Formula	Space group	System	Theory	Remark	Result
amorphous SiO$_2$ with 4.1 OH per nm², carrying the product of O-H* + MoOCl$_4$ → O-MoOCl$_3$* + HCl	-	reaction MoOCl3* + H2 → MoHOCl2* + HCl, surface cell area 1.45 nm², p = 10 Pa	transition-state theory on r2SCAN+rVV10	not checked against measurements; one patch of a glass that a learned potential made; the slab has a lower form	Arrhenius activation energy of the reaction from the adsorbed state at 250 °C 1.25 eV; lg(A/s⁻¹) for the forward reaction of the adsorbed reactant, T = 250 °C 9.0; decadic logarithm of the rate coefficient in s⁻¹ for reaction out of the adsorbed state at 250 °C -3.0; log10 of the rate constant of the reverse reaction in s⁻¹ at 250 °C 6.5; Arrhenius activation energy of the gaseous product's desorption step, 250 °C 0.30 eV; log10 of the prefactor of desorption of the gaseous product in s⁻¹ at 250 °C 14.7
low-density amorphous InGaZnO$_4$ (4.75 g/cm³)	-	O atom (bonded to 2 In and 1 Ga; 3.39 Å from the defect) at an O vacancy holding one H (charge -1; as H on metal; the missing O was bonded to 2 In and 1 Ga; nearest metals Ga at 1.7 Å, In at 2.6 Å, Ga at 3.2 Å, Zn at 3.3 Å and In at 3.5 Å)	HSE06 on r2SCAN geometries	such values missed their lab check; a learned potential made the glass; it may ionize in a larger cell; metals trap two of the electrons, and in HSE06 such forms are almost never as stable as charge +1; the sign means little, as η is near 1	¹⁷O quadrupolar coupling constant C_Q 5.39 MHz
TMA/Cu(100) (clean surface)	-	molecular adsorption, coverage 0.99 nm⁻²	r2SCAN+rVV10	this method missed its lab check	adsorption energy relative to ½ Al2Me6 -0.84 eV
AlH$_2$F adsorbed on the Al-terminated Al$_3$Ti(110) surface	-	-	rev-vdW-DF2	-	shortest bond from adsorbate Al to surface Al 2.69 Å; minimum bond length from adsorbed-species aluminum to surface titanium 2.78 Å; minimum bond length from adsorbed-species fluorine to surface aluminum 1.89 Å; minimum bond length from adsorbed-species hydrogen to surface aluminum 1.75 Å; intra-adsorbate Al–F bond length 1.87 Å; longest intra-adsorbate Al-H bond length 1.82 Å
hexagonal GaN	-	hydrogen interstitial, N↑ − N↓ equivalent to 1 μB at q = 0 and 0 μB at q = -1	r2SCAN	one charge is never the lowest (negative U); such values missed their lab check	Franck–Condon energy E$_{FC}$ in final charge state 0, from the ground-state geometry of initial charge state -1 0.76 eV; S (q = 0, from the q = -1 geometry) 19; ħΩ (charge 0, 0/-1 configuration coordinate) 35 meV; Franck–Condon energy E$_{FC}$ in final charge state -1, from the ground-state geometry of initial charge state 0 0.94 eV; S (q = -1, from the q = 0 geometry) 21; ħΩ (charge -1, 0/-1 configuration coordinate) 41 meV
Co	Fm-3m	free-standing 0.73 nm thick (110) film, 6 atomic layers, 300 K, current along [1-10]	r2SCAN on rescaled PBEsol geometries	not checked against measurements	ballistic Landauer conductance per unit width at μ − E$_F$ = -0.2 eV 13.0 G₀/nm; ballistic Landauer conductance per unit width at μ − E$_F$ = -0.1 eV 12.4 G₀/nm; ballistic Landauer conductance per unit width at μ − E$_F$ = +0.1 eV 12.7 G₀/nm; ballistic Landauer conductance per unit width at μ − E$_F$ = +0.2 eV 12.7 G₀/nm
gas-phase reaction SiH3(nBu) → SiH3 + nBu	-	-	a collision-limit estimate on PBE0-D3(BJ)	not checked against measurements	log10 of the upper limit to the high-pressure-limit rate constant (s⁻¹) at 200 °C -18.3; log10 of the upper limit to the high-pressure-limit rate constant (s⁻¹) at 300 °C -11.8; log10 of the upper limit to the high-pressure-limit rate constant (s⁻¹) at 400 °C -7.2
the gas-phase ion-pair formation e⁻ + SiH2ClI → SiH2Cl⁺ + I⁻ + e⁻	-	-	CCSD(T)//ωB97X-D3(BJ)	not checked against measurements	thermochemical reaction threshold ΔE(0 K) 8.03 eV